We ran r2SCAN on a random alloy of Zn0.5Mg1.5PN3 (space group Cmc21) and found that its mean nearest-neighbor Zn–N bond distance is 2.06 Å and its mean nearest-neighbor Mg–N bond distance is 2.09 Å.
When a configurationally random alloy of Hf0.5Ag0.5 (space group No. 194) is calculated with r2SCAN, the average Ag–Ag nearest-neighbor distance is 2.99 Å, the mean nearest-neighbor Ag–Hf bond distance is 3.03 Å and the average Hf–Hf nearest-neighbor distance is 3.06 Å.
We ran r2SCAN on a configurationally random alloy of Ta0.75Nb0.25B2 (space group No. 191) and found that its mean nearest-neighbor Nb–B bond distance is 2.44 Å and its mean nearest-neighbor Ta–B bond distance is 2.43 Å.
When a configurationally random alloy of Au0.25Ta0.75 (space group No. 229) is calculated with r2SCAN, the average Ta–Ta nearest-neighbor distance is 2.84 Å, the mean nearest-neighbor Ta–Au bond distance is 2.85 Å and the average Au–Au nearest-neighbor distance is 2.88 Å.
We ran r2SCAN on a configurationally random alloy of Mg0.875Zn0.125GeAs2 (space group No. 122) and found that its mean nearest-neighbor Zn–As bond distance is 2.50 Å and its mean nearest-neighbor Mg–As bond distance is 2.61 Å.
We ran r2SCAN on a random alloy of Ti0.25Hf0.75CuSn (space group P63mc) and found that its mean nearest-neighbor Hf–Sn bond distance is 3.02 Å.
When a configurationally random alloy of LaRu0.5Co0.5Si (space group No. 129) is calculated with r2SCAN+rVV10, the mean nearest-neighbor Co–Si bond distance is 2.34 Å and the mean nearest-neighbor Ru–Si bond distance is 2.39 Å.
When a configurationally random alloy of HfS2.25Se0.75 (space group No. 11) is calculated with r2SCAN+rVV10, the mean nearest-neighbor Hf–Se bond distance is 2.73 Å, the mean nearest-neighbor Hf–S bond distance is 2.66 Å, the average Se–Se nearest-neighbor distance is 2.35 Å, the mean nearest-neighbor Se–S bond distance is 2.22 Å and the average S–S nearest-neighbor distance is 2.08 Å.
When a random alloy of Nb5Ge1.5Ga1.5 (space group I4/mcm) is calculated with r2SCAN, the mean nearest-neighbor Nb–Ge bond distance is 2.78 Å, the mean nearest-neighbor Nb–Ga bond distance is 2.79 Å, the average Ge–Ge nearest-neighbor distance is 2.61 Å, the mean nearest-neighbor Ge–Ga bond distance is 2.54 Å and the average Ga–Ga nearest-neighbor distance is 2.50 Å.
We ran r2SCAN+rVV10 on a configurationally random alloy of Hf0.519Sn0.481Se2 (space group No. 164) and found that its mean nearest-neighbor Sn–Se bond distance is 2.71 Å and its mean nearest-neighbor Hf–Se bond distance is 2.68 Å.
When a configurationally random alloy of AlP0.636Sb0.364 (space group No. 216) is calculated with r2SCAN+rVV10, the mean nearest-neighbor Al–Sb bond distance is 2.61 Å and the mean nearest-neighbor Al–P bond distance is 2.40 Å.
We ran r2SCAN+rVV10 on a configurationally random alloy of Cd0.378Pb0.622S (space group No. 225) and found that its mean nearest-neighbor Pb–S bond distance is 2.95 Å and its mean nearest-neighbor Cd–S bond distance is 2.78 Å.